Relaxed structures from a DFT study of a recoiling Ga atom in GaN (P63mc); wurtzite structure, bonded to 4 N, 192-atom cell at 0 K, towards that neighbour, 3° from pointing at a bonded neighbour, 108° from the c axis, on a line that passes 0.1 Å from the N atom 1.9 Å ahead

They can include metastable forms, forms that only their symmetry keeps from distorting, and reference structures, such as a clean host or a free molecule. Many lattices were held, and may come from another functional. Learned potentials proposed many of the starting structures, and made any amorphous part.

A supercell after a recoil (96 Ga and 96 N atoms), relaxed in r2SCAN:
192
Lattice="4.7818 8.2823 -10.3832 -4.7818 -8.2823 -10.3832 -4.7818 13.8038 0" pbc="T T T"
N -3.288 7.299 -18.852
N -4.881 10.061 -18.856
N -1.71 4.549 -18.795
N -3.292 12.832 -18.845
N -0.059 1.784 -18.721
Ga -1.708 0.854 -18.217
Ga -0.054 3.666 -18.168
Ga -1.684 6.419 -18.165
Ga -3.29 9.146 -18.209
Ga -4.87 11.896 -18.19
Ga -3.222 14.656 -18.125
N -1.713 0.866 -16.271
N -3.303 3.612 -16.269
N -4.871 6.377 -16.268
N -3.309 9.142 -16.266
N -4.894 11.908 -16.253
N -1.727 11.917 -16.262
N -0.14 3.62 -16.207
N -1.701 6.388 -16.228
N -0.128 9.162 -16.248
N -3.291 14.671 -16.202
Ga 1.478 4.557 -15.655
Ga -1.708 -0.967 -15.62
Ga -3.301 1.779 -15.61
Ga -0.127 1.787 -15.599
Ga -4.889 4.54 -15.625
Ga -1.719 4.539 -15.597
Ga -3.292 7.313 -15.604
Ga -0.098 7.317 -15.613
Ga -4.896 10.068 -15.614
Ga -1.733 10.078 -15.628
Ga -3.315 12.834 -15.591
Ga -1.697 15.618 -15.598
N -3.258 -3.719 -13.701
N -1.714 -0.972 -13.685
N -3.292 1.771 -13.661
N -4.871 4.53 -13.67
N 1.468 4.564 -13.667
N -6.414 7.297 -13.696
N -3.279 7.316 -13.658
N -0.097 7.335 -13.652
N -4.929 10.077 -13.682
N -1.823 10.098 -13.681
N 1.134 10.33 -13.707
N -0.261 12.964 -13.7
N -0.129 1.785 -13.648
N -1.712 4.548 -13.647
N -3.348 12.845 -13.648
N -1.746 15.63 -13.645
Ga 1.311 12.149 -13.093
Ga -3.291 -1.885 -12.96
Ga -4.873 0.848 -13.007
Ga -1.705 0.845 -12.996
Ga -6.444 3.594 -13.029
Ga -3.292 3.603 -13.011
Ga -0.111 3.624 -13.03
Ga -4.847 6.371 -13.015
Ga -1.698 6.386 -13.023
Ga 1.488 6.391 -13.02
Ga -6.478 9.132 -12.953
Ga -3.374 9.155 -13.003
Ga -0.28 9.16 -13.038
Ga -4.932 11.902 -13.014
Ga -1.775 11.925 -13.031
Ga -3.322 14.68 -13.011
Ga -0.159 14.758 -13.016
Ga -1.726 17.458 -13.03
N 2.055 9.915 -12.683
N -6.481 -1.853 -11.082
N -3.314 -1.801 -11.105
N -4.898 0.872 -11.059
N -6.448 3.595 -11.073
N -3.276 3.587 -11.059
N -0.094 3.626 -11.065
N -7.939 6.331 -11.075
N -4.833 6.332 -11.069
N -1.694 6.364 -11.07
N 1.513 6.406 -11.061
N -6.419 9.058 -11.1
N -0.223 9.107 -11.087
N -3.319 9.151 -11.058
N -4.903 11.902 -11.067
N -1.713 11.91 -11.074
N 1.463 11.98 -11.067
N -3.302 14.67 -11.055
N -0.113 14.687 -11.06
N -1.697 17.439 -11.067
N -0.052 20.147 -11.065
N -1.682 0.86 -11.048
N 3.37 9.064 -10.888
Ga 1.382 9.933 -10.53
Ga -4.826 -0.99 -10.419
Ga -1.755 -1.033 -10.426
Ga -3.283 1.744 -10.421
Ga -6.462 1.766 -10.417
Ga -0.122 1.781 -10.416
Ga -8.012 4.489 -10.415
Ga -4.855 4.521 -10.432
Ga -1.699 4.527 -10.439
Ga 1.487 4.545 -10.432
Ga 3.139 7.198 -10.363
Ga -6.389 7.338 -10.421
Ga -3.287 7.312 -10.443
Ga -0.122 7.279 -10.433
Ga -4.989 10.051 -10.435
Ga -1.77 10.073 -10.411
Ga -3.333 12.821 -10.434
Ga -0.182 12.862 -10.398
Ga -1.722 15.597 -10.43
Ga 1.476 15.617 -10.417
Ga -0.084 18.315 -10.421
Ga 2.949 13.037 -10.267
Ga -4.605 -6.728 -10.166
N -4.899 -0.967 -8.458
N -1.7 -0.974 -8.454
N -6.484 1.783 -8.464
N -3.292 1.776 -8.456
N -4.889 4.539 -8.473
N -1.697 4.537 -8.473
N 1.488 4.541 -8.474
N -6.467 7.296 -8.459
N -3.286 7.304 -8.485
N -0.101 7.301 -8.484
N 1.491 10.044 -8.546
N -4.893 10.063 -8.469
N -1.704 10.065 -8.466
N -3.292 12.818 -8.479
N -0.11 12.82 -8.465
N -1.695 15.581 -8.479
N -0.107 1.778 -8.448
N 3.094 7.281 -8.439
N -3.316 -3.743 -8.345
Ga -3.299 -1.944 -7.875
Ga -1.703 6.385 -7.858
Ga -6.53 9.174 -7.868
Ga -1.707 0.846 -7.82
Ga -4.886 0.861 -7.824
Ga -6.479 3.62 -7.831
Ga -3.3 3.621 -7.849
Ga -0.105 3.618 -7.841
Ga -4.881 6.391 -7.847
Ga 1.483 6.381 -7.833
Ga -3.314 9.146 -7.847
Ga -0.11 9.143 -7.846
Ga -4.897 11.895 -7.848
Ga -1.711 11.898 -7.827
Ga 1.471 11.872 -7.832
Ga -3.286 14.653 -7.85
Ga -0.102 14.666 -7.832
Ga -1.696 17.42 -7.849
N -3.303 -1.871 -5.862
N -3.326 3.647 -5.892
N -0.103 3.62 -5.856
N -4.896 6.408 -5.888
N -1.701 6.395 -5.902
N 1.485 6.391 -5.891
N -6.478 9.148 -5.861
N -3.285 9.141 -5.886
N -0.1 9.143 -5.896
N -4.872 11.898 -5.884
N -1.693 11.896 -5.877
N -3.265 14.648 -5.898
N -1.692 17.418 -5.901
N -1.715 0.865 -5.823
Ga -1.695 -1.014 -5.262
Ga -0.076 1.746 -5.294
Ga -4.934 4.581 -5.27
Ga -1.727 4.561 -5.311
Ga 1.528 4.561 -5.278
Ga -3.298 7.309 -5.254
Ga -4.887 10.05 -5.255
Ga -3.319 1.809 -5.249
Ga -0.107 7.307 -5.247
Ga -1.695 10.053 -5.247
Ga -3.285 12.811 -5.247
Ga -1.674 15.582 -5.249
N -1.619 -1.149 -3.305
N 0.045 1.717 -3.324
N -1.736 4.552 -3.327
N -3.295 7.281 -3.289
N -0.112 7.3 -3.306
N -4.858 9.994 -3.291
N -1.683 10.044 -3.291
N -3.261 12.795 -3.281
Ga -0.041 3.634 -2.977
Ga -1.681 6.408 -2.656
Ga -3.26 9.114 -2.652
Ga -3.147 14.634 -2.652
Ga -1.299 0.522 -2.566
Ga -4.797 11.785 -2.641
Ga -1.483 2.754 -1.254
N -3.277 9.14 -0.693

A supercell after a recoil (96 Ga and 96 N atoms), relaxed in r2SCAN:
192
Lattice="4.7818 8.2823 -10.3832 -4.7818 -8.2823 -10.3832 -4.7818 13.8038 0" pbc="T T T"
N -1.719 4.528 -18.822
N -3.298 7.289 -18.84
N -4.879 10.048 -18.846
N -3.281 12.818 -18.824
N -0.024 1.766 -18.628
Ga -1.695 0.848 -18.21
Ga -0.061 3.668 -18.161
Ga -1.691 6.397 -18.176
Ga -3.29 9.135 -18.196
Ga -4.862 11.884 -18.177
Ga -3.175 14.628 -18.063
N -1.716 0.874 -16.261
N -6.459 9.13 -16.289
N -3.307 9.136 -16.252
N -0.156 9.129 -16.294
N -1.714 11.9 -16.251
N -3.317 3.626 -16.237
N -0.147 3.623 -16.196
N -4.899 6.388 -16.239
N -1.716 6.379 -16.233
N -4.889 11.901 -16.238
N -3.276 14.653 -16.156
Ga -1.699 -0.955 -15.613
Ga -3.304 1.788 -15.598
Ga -0.123 1.787 -15.595
Ga -4.908 4.549 -15.595
Ga -1.722 4.543 -15.58
Ga 1.477 4.552 -15.648
Ga -3.302 7.307 -15.591
Ga -0.112 7.302 -15.611
Ga -4.886 10.06 -15.597
Ga -1.725 10.061 -15.617
Ga -3.302 12.807 -15.569
Ga -1.685 15.614 -15.575
N 1.337 10.131 -13.806
N -3.204 -3.677 -13.747
N -1.692 -0.967 -13.681
N -3.296 1.772 -13.651
N 1.48 4.554 -13.659
N -6.504 7.294 -13.664
N -4.909 10.067 -13.667
N -1.757 10.073 -13.666
N -0.155 12.858 -13.671
N -0.116 1.781 -13.642
N -4.891 4.539 -13.647
N -1.717 4.546 -13.631
N -3.305 7.307 -13.647
N -0.118 7.313 -13.648
N -3.311 12.822 -13.63
N -1.711 15.6 -13.626
Ga 1.404 11.925 -13.07
Ga -3.283 -1.864 -12.968
Ga -1.7 0.849 -12.995
Ga -4.887 0.853 -13.009
Ga -6.479 3.614 -13.019
Ga -3.3 3.607 -13.002
Ga -0.108 3.623 -13.026
Ga -4.897 6.385 -13
Ga -1.716 6.385 -13.004
Ga 1.48 6.385 -13.024
Ga -3.344 9.148 -12.994
Ga -0.18 9.158 -13.039
Ga -4.91 11.897 -13.003
Ga -1.727 11.903 -13.009
Ga -3.308 14.665 -13.01
Ga -0.124 14.689 -13.006
Ga -1.708 17.446 -13.017
Ga -6.479 9.13 -12.942
N 2.651 9.562 -11.485
N -3.31 -1.817 -11.115
N -4.895 0.846 -11.063
N -6.419 3.562 -11.07
N -0.085 3.631 -11.06
N -4.783 6.325 -11.062
N -1.656 6.381 -11.054
N 1.542 6.425 -11.057
N -6.417 9.042 -11.089
N -0.222 9.165 -11.081
N -4.909 11.896 -11.058
N -1.742 11.917 -11.056
N 1.361 12.006 -11.083
N -3.312 14.667 -11.05
N -0.132 14.704 -11.053
N -1.705 17.432 -11.053
N -1.68 0.858 -11.046
N -3.259 3.588 -11.049
N -7.804 6.267 -11.026
N 3.784 8.852 -10.959
N -3.329 9.145 -11.049
N -0.002 20.068 -11.049
Ga -4.839 -1.028 -10.438
Ga -1.76 -1.038 -10.433
Ga -6.459 1.739 -10.424
Ga -3.286 1.736 -10.432
Ga -0.122 1.787 -10.416
Ga -7.98 4.433 -10.4
Ga -4.846 4.516 -10.433
Ga -1.679 4.538 -10.435
Ga 1.491 4.558 -10.426
Ga 3.209 7.136 -10.36
Ga -6.318 7.325 -10.4
Ga -3.255 7.308 -10.43
Ga -0.084 7.335 -10.44
Ga -4.994 10.048 -10.426
Ga -1.796 10.08 -10.411
Ga 1.239 10.179 -10.395
Ga -3.347 12.823 -10.426
Ga -0.217 12.892 -10.398
Ga -1.736 15.593 -10.424
Ga 1.477 15.588 -10.409
Ga -0.073 18.267 -10.414
Ga 2.884 12.948 -10.321
Ga -4.409 -6.798 -10.023
N -4.909 -0.993 -8.48
N -1.708 -0.978 -8.462
N -6.495 1.774 -8.472
N -3.306 1.772 -8.467
N -4.892 4.541 -8.475
N 1.488 4.548 -8.459
N -1.689 4.551 -8.463
N -3.281 7.312 -8.472
N -0.09 7.321 -8.486
N -4.898 10.063 -8.461
N -1.705 10.071 -8.456
N 1.493 10.067 -8.486
N -3.303 12.823 -8.465
N -0.122 12.828 -8.45
N -1.709 15.575 -8.467
N -0.113 1.791 -8.442
N -6.447 7.291 -8.431
N 3.105 7.275 -8.434
N -3.314 -3.755 -8.341
Ga -3.305 -1.952 -7.884
Ga -4.908 0.832 -7.859
Ga -3.303 3.624 -7.879
Ga -1.692 6.409 -7.86
Ga -1.692 17.413 -7.852
Ga -1.716 0.845 -7.849
Ga -6.468 3.604 -7.82
Ga -0.106 3.628 -7.834
Ga -4.861 6.383 -7.82
Ga 1.49 6.398 -7.841
Ga -0.113 9.149 -7.824
Ga -6.53 9.169 -7.849
Ga -3.318 9.154 -7.834
Ga -4.905 11.895 -7.843
Ga -1.718 11.905 -7.813
Ga 1.465 11.899 -7.792
Ga -3.3 14.654 -7.837
Ga -0.116 14.671 -7.803
N -3.32 -1.881 -5.874
N -1.731 0.872 -5.861
N -3.333 3.65 -5.929
N -4.888 6.391 -5.862
N -1.706 6.419 -5.905
N 1.486 6.424 -5.903
N -3.301 9.157 -5.874
N -0.112 9.16 -5.878
N -4.89 11.911 -5.878
N -1.717 11.918 -5.859
N -3.302 14.668 -5.869
N -0.104 3.649 -5.808
N -6.478 9.143 -5.845
Ga -1.724 -1.012 -5.282
Ga -3.376 1.811 -5.341
Ga -0.115 1.755 -5.309
Ga -1.775 4.592 -5.343
Ga 1.585 4.604 -5.325
Ga -4.922 4.559 -5.241
Ga -3.304 7.327 -5.241
Ga -0.112 7.323 -5.242
Ga -4.901 10.07 -5.231
Ga -1.712 10.074 -5.236
Ga -3.313 12.828 -5.219
Ga -1.707 15.589 -5.214
N -1.703 -1.005 -3.313
Ga -0.046 3.76 -3.288
N -1.761 4.569 -3.343
N -3.307 7.307 -3.282
N -0.121 7.299 -3.305
N -4.888 10.075 -3.27
N -1.701 10.062 -3.283
N -3.304 12.84 -3.259
N -0.142 1.816 -3.225
Ga -1.891 0.836 -2.936
Ga -1.706 6.414 -2.654
Ga -3.294 9.153 -2.645
Ga -4.879 11.911 -2.616
Ga -3.277 14.659 -2.573
Ga -0.887 2.727 -1.221
N -1.71 6.378 -0.699
N -3.267 9.105 -0.69
